Simulation summary

Calculations on HfCl4 adsorbed on a full inhibitor layer of 1,2,4-triazole (bound by triazole + NH2* → C2H2N3* + NH3; 3.4 per nm²) on amorphous Si₃N₄ film surface with NH₂ and NH site densities of 4.3 and 4.3 nm⁻², respectively (1.16 nm² cell) with r2SCAN+rVV10 (remark: one patch of a glass that a learned potential made; the slab has a lower form) yield a nearest-neighbor distance from the molecule's Hf to inhibitor N of 2.44 Å, a Δz of the precursor's Hf from the undisturbed layer's top heavy atom, positive above it of 1.3 Å and a net Bader charge of the adsorbed molecule of -0.09 e.
Calculations on a Ga-on-In substitution (GaIn) in c-indium sesquioxide (charge +1, spin 1/2, on the In site with 6 O at a mean 2.18 Å, about C1 symmetry, nucleus: Ga with 6 O at 1.97 to 2.13 Å, part of the defect, 2.13 Å from the atom with the most spin) with r2SCAN on HSE06 geometries yield a ⁶⁹Ga quadrupole coupling constant of 13.0 MHz and a ∫(ρ↑ − ρ↓) dV over the atom's Voronoi cell of -0.007 electrons.
With r2SCAN + T-matrix, we obtain for a Cr-on-B substitution (CrB) in zinc-blende boron monophosphide (neutral, 3 unpaired electrons) (remark: not checked against measurements; leaves out scattering by the defect's spin or reorientation; rough, as its electronic state depends on the k-points) a resonance frequency for phonon scattering of 2.2 THz.
With ωB97X-D3(BJ), we obtain for gaseous Cu(acac)(NCMe)⁺ (doublet, cation of: (acetonitrile)(acetylacetonato)copper) a shortest Cu–O bond length (central atom to ligand) of 1.805 Å, a longest Cu–O distance from the central atom to a ligand of 1.861 Å, a Cu-N internuclear distance of 1.929 Å, a θ_min(N–Cu–O) of 105 °, a largest ∠N–Cu–O of 156 ° and an oxygen–copper–oxygen angle of 99 °.
With ωB97M-V//ωB97X-D3(BJ), we obtain for the gas-phase EI fragmentation AlHCl₂ + e⁻ → [AlCl₂]⁺ + H + 2e⁻ (remark: not checked against measurements) a thermochemical threshold at 0 K of 11.35 eV.
With LAK + Boltzmann transport with a constant mean free path, we obtain for orthorhombic K₂Au₃ (Immm) (r2SCAN structure, axes a < b < c) (remark: not checked against measurements) an orbital magnetoresistance with the field perpendicular to the current (three-axis average, field × mean free path = 100 T nm) of 1.0 %, an orbital magnetoresistance with the field perpendicular to the current (three-axis average, field × mean free path = 1000 T nm) of 27 %, an orbital LMR at B × MFP = 100 T nm (mean of three axes) of 0.40 % and an orbital LMR at B × MFP = 1000 T nm (mean of three axes) of 8.4 %.
With r2SCAN-D4/SMD//B3LYP-D4, we obtain for the aqueous cleavage of the Si-N bond of Si(NH2)F2-NHSiH3 (a cluster model of silicon nitride) by F⁻ (3 further explicit waters, etchant at 1 mol/L, associative path) (remark: this method missed its lab check; the change with temperature is unreliable; ωB97M-V's Si-N barriers are far below those from measured etch rates) a common logarithm of the transition-state theory (TST) rate per bond per second in 1 molar etchant at 80 °C of 3.8.
Calculations on the etch step (*Si)SiF3 + H2O2(g) → *Si(OH) + SiF3(OH)(g) (H2O2 breaking the last Si-Si back bond; once the site has reacted with 2 HF) on Si(111) capped by a monolayer of H, one on each topmost Si (1.15 nm² cell) with HSE06-D3(BJ)//r2SCAN+rVV10 (remark: r2SCAN+rVV10 missed its lab check on barriers; a lower path may exist) yield an intrinsic activation energy (relative to the adsorbed reactant) of 1.14 eV, a transition-state energy vs. reactants at infinite separation of 0.89 eV, a transition-state energy relative to the adsorbed products of 6.37 eV and an effective barrier including desorption, defined as the largest rise from any state to a later state of 1.14 eV.
With PBEsol, we obtain for off-center H on Si's site in orthorhombic titanium disilicide (Cmcm) (the 4c Si site whose nearest neighbor is Si at 2.51 Å) (remark: not checked against measurements) a relative formation energy of H (most stable site = 0) under extreme Ti-rich conditions, at which a native defect forms at no energy cost of 0.34 eV, a relative formation energy of H (most stable site = 0) under extreme Si-rich conditions, at which a native defect forms at no energy cost of 1.12 eV and an E_f − E_f,min for H sites at mid-range chemical potentials of 0.34 eV.
Calculations on Pd (Fm-3m) (in shear on (111) along [11-2], other stresses relaxed) with r2SCAN (remark: a lower, probably false magnetic state was set aside) yield an interatomic distance of the Pd-Pd neighbours stretched most by the load at 14% strain in shear of 2.933 Å, an interatomic distance of the Pd-Pd neighbours stretched most by the load at 17.5% strain in shear of 2.979 Å, an interatomic distance of the Pd-Pd neighbours stretched most by the load at 18.4% strain in shear of 2.990 Å, an interatomic distance of the Pd-Pd neighbours stretched most by the load at 19.2% strain in shear of 3.002 Å, an interatomic distance of the Pd-Pd neighbours stretched most by the load at 21% strain in shear of 3.026 Å and an interatomic distance of the Pd-Pd neighbours stretched most by the load at 24.5% strain in shear of 3.078 Å.
Calculations on Mo(110) with one Mo atom 4.4 Å below the surface replaced by In with rev-vdW-DF2 yield a vertical position of In above the clean surface's outermost atoms of -4.36 Å, a deviation of the indium atom from the regular lattice position of 0.01 Å, a minimum In–Mo interatomic distance of 2.80 Å, a net charge on indium (Bader partitioning) of -0.06 e and a maximum host-atom displacement Δr_max of 0.10 Å.
With HSE06-D3(BJ)//r2SCAN+rVV10, we obtain for the reaction O-[C5H15N2Si]* + MoO2Cl2 → O-MoOCl2(O[C5H15N2Si])* at a full inhibitor layer of tris(dimethylamino)(methyl)silane (bound by SiMe(NMe2)3 + H* → SiC5H15N2* + C2H7N; 1.4 per nm²), less one molecule per cell, on amorphous SiO₂ with 4.1 OH/nm² (1.45 nm² cell) (remark: not checked against measurements; one patch of a glass that a learned potential made; the slab has a lower form) an E_TS − E(separated reactants) of 1.46 eV, an E_a from the adsorbed state of 2.43 eV and a reaction energy before product desorption, relative to the separated reactants of -0.15 eV.
Calculations on an O atom (neighbours Ga at 1.82 Å (which has 4 O), Zn at 1.98 Å (5 O), In at 2.05 Å (5 O)) in amorphous indium gallium zinc oxide with an atomic ratio of In:Ga:Zn = 1:3:2 (defect-free, quenched sample 3, 1 eV broadening, energy scale calibrated to ZnO's measured peak) with r2SCAN with a full core hole (remark: not checked against measurements; a learned potential made the glass) yield an oxygen K-edge photoabsorption cross section at peak 1 of 4 of 1.18 Mb, a σ_peak (O K-edge, 2nd of 4 peaks) of 0.86 Mb, an absolute height of the 3rd of 4 oxygen K-edge absorption peaks of 0.43 Mb and a σ_abs at the 4th of 4 O K-edge maxima of 0.45 Mb.
Calculations on an In atom (bonded to 5 O; to 6 O without the defect; 2.35 Å from the defect) at an O vacancy (charge +2; the missing O was bonded to 2 In and 2 Zn; nearest metals Zn at 2.1 Å, In at 2.3 Å, In at 2.4 Å, Zn at 2.6 Å and Ga at 3.2 Å) in InGaZnO₄ with an amorphous structure with r2SCAN (remark: such values missed their lab check, which had only other elements; a learned potential made the glass) yield a quadrupole coupling constant C_Q of ¹¹⁵In of 212 MHz and a η_Q of 0.86.
Calculations on a freestanding HfO₂ membrane with (201) faces and 5 cation layers, derived from the antipolar orthorhombic Pbca polymorph (indexed on a 10.0 × 5.2 × 5.0 Å cell, bare) with one-shot HSE06 on r2SCAN+rVV10 orbitals and geometries (remark: not checked against measurements) yield an energy of the uncleaved crystal above the bulk monoclinic phase (space group P21/c) of 56.9 meV per cation.
With ωB97M-V//ωB97X-D3(BJ), we obtain for gaseous Zr(NEtMe)2 (name: bis(ethylmethylamido)zirconium) (remark: a ground state's spin is unsure; spin-contaminated) an electronic energy difference (triplet minus singlet) of 0.14 eV.
Calculations on half-Heusler MgNiSb (F-43m) with RPBE yield a lattice constant a of 6.1499 Å. Experimentally, it has a = 6.048 Å (cubic fluorite-like).
With scalar-relativistic r2SCAN, we obtain for a single gas-phase pair of neutral Kr and Cs atoms (lowest electronic state found, classical scattering by the repulsive part of the potential, Kr striking Cs at rest, by laboratory energy) (remark: not checked against measurements) a S_n(E = 163 eV) of 472 eV Å², a S_n(E = 489 eV) of 827 eV Å², a S_n(E = 1631 eV) of 1450 eV Å² and a S_n(E = 4892 eV) of 2270 eV Å².
With HSE06, we obtain for wurtzite AlN with Zn on 4.17% of the cation sites and Ge on 4.17% of the cation sites (stress-free, one quasi-random Al44Zn2Ge2N48 cell) (remark: not checked against measurements) an a of 3.111 Å and a unit-cell parameter c of 4.989 Å.
With CCSD(T)//ωB97X-D3(BJ), we obtain for the reaction TaF₃Cl(g) → TaF₃(g) + Cl(g) (remark: not checked against measurements) a ΔE_diss(0 K) of 4.01 eV.
With r2SCAN, we obtain for a Si dangling bond (backed by three Si, a centre of the Pb family) near the interface of SiO2 on Si(110) (0.9 Å into the Si from interface 1, total charge 0, reaction: Si• + HF → Si-F + H) (remark: one path at one site in one model; the released atom ends up bonded, not free; not checked against measurements) an IS energy referenced to the separated reactants, neutral dangling bond and gas-phase HF of -0.07 eV, an apparent reaction barrier measured from the isolated neutral dangling bond and gaseous HF of 0.97 eV, an energy change from the isolated neutral dangling bond and gaseous HF to the final state of -0.26 eV and a total-energy change from separated reactants to separated products of 0.25 eV.
Calculations on a vacancy–vacancy defect pair (VC–VC) in 4H-carborundum (on the hexagonal site of C and the quasi-cubic site of C, net spin 0 μB at charge +2 and 1 μB at charge +1) with HSE06 (remark: such values missed their lab check) yield an emission linewidth at 0 K for electron capture by the +2 charge state of 0.39 eV and an emission FWHM at 0 K for hole capture in charge state +1 of 0.39 eV.
With transition-state theory on optB88-vdW//r2SCAN+rVV10, we obtain for the reaction N-H* + HfCl4 → N-HfCl3* + HCl on TiN(111), with a full layer of NH in the places of the next N (0.93 nm² cell, gas at 10 Pa) (remark: r2SCAN+rVV10 missed its lab check on sticking probabilities) a log10 of the site-normalised net rate (s⁻¹) at 150 °C, parallel reactions not considered of 4.2, a log10 of the site-normalised net rate (s⁻¹) at 250 °C, parallel reactions not considered of 4.1, a log10 of the site-normalised net rate (s⁻¹) at 350 °C, parallel reactions not considered of 4.1 and a log10 of the site-normalised net rate (s⁻¹) at 450 °C, parallel reactions not considered of 4.0.
With B2GP-PLYP-D3(BJ)//ωB97X-D3(BJ), we obtain for the reaction HNSi(g) → SiN(g) + H(g) (parent molecule: iminosilylene) (remark: not checked against measurements) a ΔE_diss(0 K) of 5.54 eV.
Calculations on an H atom (of a hydroxyl; nearest O at 0.982 and 1.78 Å; its O has Ga at 1.86 Å (which has 4 O), Ga at 1.96 Å (5 O)) at interstitial H (charge +1; as a hydroxyl; nearest metals Ga at 2.3 Å, Ga at 2.4 Å, Ga at 2.5 Å, Ga at 2.8 Å and Ga at 3.4 Å) in amorphous ternary oxide containing indium and gallium in a mole ratio of 1 to 5 with HSE06 on r2SCAN geometries (remark: such values missed their lab check, which had only other elements; a learned potential made the glass; includes a lasting rearrangement of the glass) yield a ²H quadrupole coupling C_Q (eQV_zz/h) of 0.238 MHz and a η_Q of 0.16.
With LAK on r2SCAN geometries, we obtain for an In atom (bonded to 5 O; 3.99 Å from the defect) at interstitial H (charge -1; as a hydroxyl; nearest metals Ga at 2.3 Å, In at 2.5 Å, In at 2.8 Å, In at 3.1 Å and In at 3.4 Å) in amorphous ternary oxide containing indium and gallium in a mole ratio of 1 to 1 (remark: such values missed their lab check, which had only other elements; a learned potential made the glass; metals trap two of the electrons, and in HSE06 such forms are almost never as stable as charge +1; includes a lasting rearrangement of the glass) a quadrupole coupling constant C_Q of ¹¹⁵In of 178 MHz.
Calculations on the second transition state (TS2) for breaking the Si-N bond of the Si3N4 model cluster Si(OH)₃-NHSiH₃ with H₂SO₄ in water (3 further explicit waters, etchant at 1 mol/L, its parts already together, associative path; at this point: Si-N breaks) with B3LYP-D4/C-PCM yield a Si(central)–N(leaving) bond length of 2.567 Å and an imag. freq. (abs. value) of 129 cm^-1.
Calculations on the O₃ adsorbate on Ir(211) with detailed balance with unit sticking on r2SCAN+rVV10//rev-vdW-DF2 (remark: the same calculation in rev-vdW-DF2 missed its lab check on binding energies; a stray imaginary mode, so a lower structure may lie near; some starts fell apart, so it may be short-lived) yield a base-10 logarithm of the desorption rate constant in s⁻¹ at 200 °C of -25.8, a base-10 logarithm of the desorption rate constant in s⁻¹ at 300 °C of -18.6 and a base-10 logarithm of the desorption rate constant in s⁻¹ at 400 °C of -13.6.
With PBE0-D3(BJ), we obtain for the gas-phase reaction CoCp2 + NH3 → CoCp(NH2) + CpH (remark: a ground state's spin is unsure) an absolute value of the TS imaginary frequency of 651 cm^-1, a d_TS(N-H), breaking bond of 1.562 Å, a d_TS(Co-C), breaking bond of 3.065 Å, a R_TS(C-H) for bond formation of 1.219 Å and a R_TS(Co-N) for bond formation of 1.894 Å.
Calculations on the formation of [TiF₅(H₂O)]⁻ from [TiF₄(H₂O)₂] and F⁻ in water with release of H₂O with DLPNO-CCSD(T)/CBS//B3LYP-D4 plus ωB97M-V/SMD solvation with no outer waters (remark: the same calculation in ωB97M-V/SMD missed its lab check; the method's mean absolute error on like measurements is 9.5 log units) yield a base-10 logarithm of the binding constant K at 25 °C of 20.2.
With PBEsol, we obtain for rutile-structured TiO₂ ((101) film strained 25% of the way to the lattice of MoO2, space group P1, the ideal rutile cell's axes, single domain at 0 K and fixed strain) (remark: the same calculation in r2SCAN+rVV10 missed its lab check; its symmetry isn't settled; undoped rutile TiO2 comes out much too soft) a lowest principal static dielectric constant of 182, a middle eigenvalue of the static dielectric tensor of 216 and a highest principal value of the static permittivity tensor of 660.
Calculations on the reaction SiH3Cl* → SiH3* + Cl* on Mo/Si-terminated tetragonal MoSi2(110) with harmonic transition-state theory on optB88-vdW//rev-vdW-DF2 (remark: the same calculation in rev-vdW-DF2 missed its lab check on barriers; it probably has a faster way to split) yield a lg(k_fwd/s⁻¹) at 200 °C of 11.6, a lg(k_fwd/s⁻¹) at 300 °C of 11.8, a lg(k_fwd/s⁻¹) at 400 °C of 11.9, a log10 of the site-normalized backward rate constant in s⁻¹ at unit coverages, 300 °C of 10.2 and a log10 of the reaction probability per incident gas molecule at 300 °C of 0.0.